According to PET-OMat-S (machine-learned potential), WTaGeSi3 in Amm2, #38 has a heat of formation of -0.26 eV per atom. According to DFT-PBE, Ti3ZrS5O3 in Amm2, #38 has a heat of formation of -1.83 eV per atom. According to revTPSS, ZnBa2TeO6 in Fm-3m, #225 has a heat of formation of -2.04 eV per atom. At the DFT (r2SCAN) level, ordered Sn0.25Si0.75O2 in C2, #5 shows a heat of formation of -2.61 eV per atom. In experiments on CoTe2 (Pnnm), the formation enthalpy is -19.5 kcal/mol (measured at 603-723 K, corrected to 298 K with estimated heat capacity change, emf cell). At the MACE-MPA-0 (machine-learned potential) level, 1T-CoTe2 (remark: doubtful: it includes the strain energy of another functional's geometry) shows a heat of formation of -0.22 eV per atom. As measured, Ni3Ti (P63/mmc) has a formation enthalpy of -33.5 kcal/mol (hexagonal, 298 K). At the DFT-PBEsol level, D024 Ni3Ti shows a heat of formation of -0.51 eV per atom. At the DFT-PBE level, ZrSiN2O in Cm, #8 (remark: doubtful: it includes the strain energy of another functional's geometry) shows a heat of formation of -1.68 eV per atom. At the PBE+D3(BJ) level, Ga3Te2S in C2/m, #12 shows a heat of formation of -0.42 eV per atom.